compound & space group & functional & result & experiment \\
\hline
trigonal Cs$_{3}$BaMn$_{2}$F$_{9}$ & P$\bar{3}$m1, trigonal & r2SCAN+U shifted to the HSE06 gap & refractive index at long wavelengths 1.55; electronic permittivity 2.39; refractive index at 589 nm 1.56; birefringence at long wavelengths 0.002; birefringence at 589 nm 0.002; Abbe number 75 & - \\
InAsSe & Pnma & r2SCAN+rVV10 shifted to the HSE06 gap & refractive index at long wavelengths 3.12; electronic permittivity 9.72; refractive index at 589 nm 3.49; birefringence at long wavelengths 0.090; birefringence at 589 nm 0.654; onset of direct absorption at 1 per μm 1.31 eV & - \\
triclinic Gd$_{4}$Zr$_{3}$O$_{12}$ & P$\bar{1}$, triclinic & r2SCAN shifted to the HSE06 gap & refractive index at long wavelengths 2.02; electronic permittivity 4.06; refractive index at 589 nm 2.05; birefringence at long wavelengths 0.041; birefringence at 589 nm 0.044; Abbe number 43 & - \\
monoclinic Ca$_{3}$Cu$_{2}$Br$_{8}$ & C2/m, monoclinic & r2SCAN+rVV10 shifted to the HSE06 gap & refractive index at long wavelengths 1.83; electronic permittivity 3.35; refractive index at 589 nm 1.87; birefringence at long wavelengths 0.039; birefringence at 589 nm 0.039; Abbe number 30 & - \\
FeGaSbO6 & C2/c & r2SCAN+U shifted to the HSE06 gap & refractive index at long wavelengths 2.43; electronic permittivity 5.93; refractive index at 589 nm 3.29; birefringence at long wavelengths 0.917; birefringence at 589 nm 2.441; onset of direct absorption at 1 per μm 1.85 eV & - \\
TlAuCl2F2 & C2/c & r2SCAN+rVV10 shifted to the HSE06 gap & refractive index at long wavelengths 2.00; electronic permittivity 4.01; refractive index at 589 nm 2.11; birefringence at long wavelengths 0.109; birefringence at 589 nm 0.148; onset of direct absorption at 1 per μm 2.60 eV & - \\
BaMg2Se3 & Immm & r2SCAN+rVV10 shifted to the HSE06 gap & refractive index at long wavelengths 2.29; electronic permittivity 5.24; refractive index at 589 nm 2.40; birefringence at long wavelengths 0.061; birefringence at 589 nm 0.073; onset of direct absorption at 1 per μm 3.19 eV & - \\
monoclinic Cd$_{2}$PdNpO$_{6}$ & C2/m, monoclinic & r2SCAN shifted to the HSE06 gap & refractive index at long wavelengths 2.31; electronic permittivity 5.33; refractive index at 589 nm 2.45; birefringence at long wavelengths 0.198; birefringence at 589 nm 0.229; onset of direct absorption at 1 per μm 2.85 eV & - \\
monoclinic K$_{5}$U$_{2}$O$_{4}$F$_{9}$ & C2/c, monoclinic & r2SCAN shifted to the HSE06 gap + spin-orbit coupling & refractive index at long wavelengths 1.55; electronic permittivity 2.41; refractive index at 589 nm 1.57; birefringence at long wavelengths 0.106; birefringence at 589 nm 0.108; Abbe number 55 & K5U2O4F9 (phase not stated): refractive index 1.536 (at 589 nm, greatest principal value) \\
triclinic MgMn$_{5}$Ti(PO$_{4}$)$_{6}$ & P1, triclinic & r2SCAN+U shifted to the HSE06 gap & refractive index at long wavelengths 1.78; electronic permittivity 3.19; refractive index at 589 nm 1.86; birefringence at long wavelengths 0.089; birefringence at 589 nm 0.108; onset of direct absorption at 1 per μm 1.71 eV & - \\
LiAgI2 & P3m1 & r2SCAN+rVV10 shifted to the HSE06 gap & refractive index at long wavelengths 1.97; electronic permittivity 3.88; refractive index at 589 nm 2.04; birefringence at long wavelengths 0.008; birefringence at 589 nm 0.005; Abbe number 19 & - \\
triclinic C$_{5}$H$_{12}$Cl$_{2}$N$_{4}$OZn & P$\bar{1}$, triclinic & r2SCAN+rVV10 shifted to the HSE06 gap & refractive index at long wavelengths 1.66; electronic permittivity 2.74; refractive index at 589 nm 1.68; birefringence at long wavelengths 0.154; birefringence at 589 nm 0.165; Abbe number 43 & - \\
Sr3CaMn3TiO12 & Pma2 & r2SCAN+U shifted to the HSE06 gap & refractive index at long wavelengths 2.50; electronic permittivity 6.23; refractive index at 589 nm 2.81; birefringence at long wavelengths 0.037; birefringence at 589 nm 0.106; onset of direct absorption at 1 per μm 2.32 eV & - \\
monoclinic K$_{4}$Fe$_{3}$F$_{12}$ & C2/m, monoclinic & r2SCAN+U shifted to the HSE06 gap & refractive index at long wavelengths 1.52; electronic permittivity 2.32; refractive index at 589 nm 1.54; birefringence at long wavelengths 0.016; birefringence at 589 nm 0.018; onset of direct absorption at 1 per μm 4.40 eV & - \\
Tl2CuNiF6 & P4/mmm & r2SCAN+U shifted to the HSE06 gap & refractive index at long wavelengths 1.88; electronic permittivity 3.52; refractive index at 589 nm 1.99; birefringence at long wavelengths 0.120; birefringence at 589 nm 0.229; onset of direct absorption at 1 per μm 2.19 eV & - \\
Ba2NiZrS5 & Cmc21 & r2SCAN+rVV10 shifted to the HSE06 gap & refractive index at long wavelengths 2.55; electronic permittivity 6.51; refractive index at 589 nm 2.89; birefringence at long wavelengths 0.311; birefringence at 589 nm 0.507; onset of direct absorption at 1 per μm 1.55 eV & - \\
CrF5 & P212121 & r2SCAN+U+rVV10 shifted to the HSE06 gap & refractive index at long wavelengths 1.74; electronic permittivity 3.02; refractive index at 589 nm 1.79; birefringence at long wavelengths 0.107; birefringence at 589 nm 0.117; Abbe number 18 & - \\
rhombohedral RbCeIn$_{2}$I$_{6}$ & R3, rhombohedral & r2SCAN+U shifted to the HSE06 gap & refractive index at long wavelengths 1.94; electronic permittivity 3.75; refractive index at 589 nm 2.01; birefringence at long wavelengths 0.020; birefringence at 589 nm 0.027; Abbe number 17 & - \\
Pr2ZnGeO6 & R-3 & r2SCAN shifted to the HSE06 gap & refractive index at long wavelengths 2.05; electronic permittivity 4.19; refractive index at 589 nm 2.08; birefringence at long wavelengths 0.057; birefringence at 589 nm 0.059; Abbe number 45 & - \\
monoclinic C$_{8}$H$_{9}$NO$_{6}$ & Pc, monoclinic & r2SCAN+rVV10 shifted to the HSE06 gap & refractive index at long wavelengths 1.68; electronic permittivity 2.81; refractive index at 589 nm 1.70; birefringence at long wavelengths 0.339; birefringence at 589 nm 0.368; Abbe number 35 & - \\
Hf2RuPdBi2 & I-42d & r2SCAN shifted to the HSE06 gap & refractive index at long wavelengths 4.43; electronic permittivity 19.6; refractive index at 589 nm 5.17; birefringence at long wavelengths 0.034; birefringence at 589 nm 0.168; onset of direct absorption at 1 per μm 0.61 eV & - \\
LiAsSe2 & Cc & r2SCAN shifted to the HSE06 gap & refractive index at long wavelengths 3.12; electronic permittivity 9.72; refractive index at 589 nm 3.36; birefringence at long wavelengths 0.460; birefringence at 589 nm 0.629; onset of direct absorption at 1 per μm 1.38 eV & - \\
trigonal RbSnAs & P3m1, trigonal & r2SCAN+rVV10 shifted to the HSE06 gap & refractive index at long wavelengths 3.07; electronic permittivity 9.43; refractive index at 589 nm 3.54; birefringence at long wavelengths 0.285; birefringence at 589 nm 1.065; onset of direct absorption at 1 per μm 0.90 eV & - \\
monoclinic Rb$_{2}$DyYTe$_{4}$ & P2/m, monoclinic & r2SCAN+rVV10 shifted to the HSE06 gap & refractive index at long wavelengths 2.47; electronic permittivity 6.08; refractive index at 589 nm 2.75; birefringence at long wavelengths 0.146; birefringence at 589 nm 0.264; onset of direct absorption at 1 per μm 2.89 eV & - \\